According to r²SCAN, AuAg (P4/nmm) has a density of 14.56 g/cm³, an energy above competing phases of 37 meV/atom, a cohesive energy of 3.19 eV/atom and a states at Fermi level of 0.27 per eV per atom.